Computed values

formula  space group  case  experiment  theory  remark  result
Hf2Sn2S7Se  Pm  Bi substituting for Sn (next to 4 S and 2 Se), 1 in 4  -  HISS  -  calculated electronic gap between occupied and empty levels 0.000 eV
InPd2La2  P4/mbm, no. 127  point defect Pt_Pd, sublattice concentration 1/12  -  DFT-r2SCAN  -  substitution energy -0.71 eV
ZrCu3NaTe2S2  Cmm2, no. 35  -  -  SevenNet-l3i5 (machine-learned potential)  -  ΔEf -0.64 eV/atom
Co2NiAg  P4mm  (110) surface, 5.5 Å film  -  AM05  -  magnetic moment 1.04 μ_B/atom
GaScN2  C2/m, no. 12  (010) facet, slab thickness = 4.6 Å  -  DFT-r2SCAN  doubtful: the cell's symmetry or starting geometry may have kept it from a lower structure  work function Φ 3.90 eV
Al6Ge5  R-3c  Cl substituting for Al, 1 in 24  -  r2SCANh  -  calculated largest gap near EF 0.524 eV; calculated electronic gap between occupied and empty levels 0.524 eV
α-tantalum hemicarbide  -  -  a = 3.104, c = 4.941 Å (Mo2C type, pseudohexagonal)  DFT-r2SCAN  -  a 3.109 Å; lattice parameter c 4.944 Å
LaAu5  P6/mmm  Zn substituting for Au (6-fold site), 6.67% Zn  -  DFT-HSE06  -  average DOS within approximately ±0.4 eV of the Fermi level 0.467 states/eV per atom
Zn5S4Te  I-4, no. 82  neutral point defect V_Zn (next to 3 S and 1 Te), supercell of 30 atoms  -  DFT-HSE06  -  calculated largest gap near EF 2.788 eV; calculated electronic gap between occupied and empty levels 0.000 eV
Al3CuAgPt  Pmm2, no. 25  neutral point defect V_Al (site 1 of 3), 24-atom cell, chemical potentials of the pure elements  -  PET-OMAD-S (machine-learned potential)  -  defect formation energy 2.56 eV
NiY6Sb2  P-62m, no. 189  -  -  DFT-HSE06  -  average DOS within approximately ±0.4 eV of the Fermi level 0.575 states/eV per atom; near-EF spin polarization 1.93 %; largest on-site spin moment 0.433 Bohr magnetons
AuPd  Pmma, no. 51  (100) facet, slab thickness = 11.7 Å  -  DFT-r2SCAN  -  work function Φ 5.29 eV
Pd9TaMg2  P4/mmm, no. 123  point defect Zn_Mg, sublattice concentration 1/8  -  DFT-r2SCAN  -  substitution energy 0.56 eV
Tl2Li4ICl5  I-42m, no. 121  -  -  DFT-HSE06  -  crystal density 4.001 g cm⁻³; mean distance to the closest neighbouring atom 2.552 Å; a 5.601 Å; lattice parameter c 19.60 Å; avg. distance from I to its 2 NNs 2.708 Å; avg. distance from Cl to its 2 NNs 2.414 Å
ZnHf2N  Cmcm, no. 63  -  -  DFT-PBEsol  -  average volume per atom 15.3 Å³ per atom
Ga7PAs6  Cm, no. 8  neutral point defect V_Ga (site 6 of 7), supercell of 42 atoms  -  DD-PBE0  doubtful  net μ_spin per cell 3 Bohr magnetons
Mg2PN3  Cmc21, no. 36  point defect Nb_Mg, sublattice concentration 1/12  -  DFT (LDA)  -  net μ_spin per cell 3 Bohr magnetons; largest on-site spin moment 1.646 Bohr magnetons
LuAlH4F2  I4/mmm  -  -  DFT-HSE06  -  crystal density 3.628 g cm⁻³; mean distance to the closest neighbouring atom 1.779 Å; a 5.304 Å; lattice parameter c 7.938 Å; average distance between each F atom and its closest neighbour 1.847 Å; average distance between each H atom and its closest neighbour 1.698 Å
NbTaN2  P-62m, no. 189  neutral point defect V_N, supercell of 36 atoms  -  DFT-PBEsol  -  average DOS within approximately ±0.4 eV of the Fermi level 0.228 states/eV per atom
Na3B20  P2/m  F substituting for B (site 2 of 6), 1 in 40  -  DFT (LDA)  -  average DOS within approximately ±0.4 eV of the Fermi level 0.086 states/eV per atom
Ni4Co  R-3m, no. 166  -  -  DFT-PBEsol  -  average DOS within approximately ±0.2 eV of the Fermi level 1.333 states/eV per atom; near-EF spin polarization -75.15 %; modulus of rigidity (Hill average) 113.9 GPa; Young's modulus (Voigt–Reuss–Hill average) 293.8 GPa; single-crystal elastic constant C11 418.2 GPa; single-crystal elastic constant C12 158.7 GPa
Sr4AsPClBr  P2/m  -  -  PET-OMAD-S (machine-learned potential)  -  average volume per atom 30.5 Å³ per atom
InAg  P6/mmm, no. 191  (10-10) facet, slab thickness = 18.1 Å  -  DFT-HSE06  -  average DOS within approximately ±0.2 eV of the Fermi level 0.351 states/eV per atom
LaPdGeN  P4/nmm  (100) surface, 5.9 Å film  -  DFT-PBEsol  -  average DOS within approximately ±0.2 eV of the Fermi level 0.420 states/eV per atom
Cu4MnTe4  I-42m  -  -  TM  doubtful: it includes the strain energy of another functional's geometry  ΔEf -0.01 eV/atom
W3V2CN4  P3m1, no. 156  neutral point defect Vac_N (site 4 of 4), 40-atom cell, chemical potentials of the pure elements  -  DFT-HSE06  doubtful: it includes the strain energy of another functional's geometry  defect formation energy 1.02 eV
Pd5Ca6  C2/m, no. 12  -  -  r2SCAN+SOC  -  average DOS within approximately ±0.4 eV of the Fermi level 0.363 states/eV per atom
In3AsS3  Cm, no. 8  (010) facet, slab thickness = 4.0 Å  -  DFT-PBEsol  doubtful  electron affinity (EA) 4.28 eV
Ga2AsSb  I-42d  Se substituting for As, 1 in 8  -  SCAN+rVV10  doubtful: it includes the strain energy of another functional's geometry  substitution energy 0.38 eV
Bi4Ge3O12  I-43d  Ru substituting for Bi, 1 in 8  -  DFT-r2SCAN  -  substitution energy 3.19 eV
RuTaPb2O6  R-3, no. 148  (11-20) facet, slab thickness = 8.5 Å  -  r2SCAN+rVV10  -  magnetic moment 0.10 μ_B/atom
CrSc2SbO8  Cmmm, no. 65  -  -  DFT-PBEsol  -  largest on-site spin moment 0.940 Bohr magnetons